VN(100)/FeGa3(001) interface
functional: r²SCAN+rVV10
shortest film–substrate distance: 2.14 Å
interface dipole Δ: -0.43 eV

interface between VSi2 and InAs(110)
functional: r²SCAN with HSE06 band edges
remark: this method failed a lab check: a barrier's change between two contacts on one III–V crystal; this method failed a lab check: a barrier's change between two nitrides or other such compounds on Si or Ge
n-type Schottky barrier: -0.65 eV
p-type Schottky barrier: 0.90 eV